According to r2SCAN+rVV10, a free-standing (-111) film of 6 cation layers cut from monoclinic (P21/c) HfO2 (with 2 H2O taken up on each face, doped with 1 Si for Hf per 44 Å² cell, dopants in the second cation layer) (remark: not checked against measurements) has a solution energy with α-cristobalite consumed and monoclinic HfO$_{2}$ released of 1.854 eV per Si. According to r2SCAN on r2SCAN+rVV10 geometries, a free-standing Hf$_{0.5}$Zr$_{0.5}$O$_{2}$ slab (parent phase: monoclinic P21/c, orientation: (111), cation layers: 6) (Hf and Zr in alternate planes, bare, doped with 1 Si for Hf per 49 Å² cell, dopants in the outermost cation layer) (remark: not checked against measurements; includes a lasting rearrangement of the host) has a solution energy with α-cristobalite consumed and monoclinic HfO$_{2}$ released of 0.369 eV per Si and a doping-induced shift of the dopant-side vacuum level relative to the far-side vacuum level of 0.33 eV.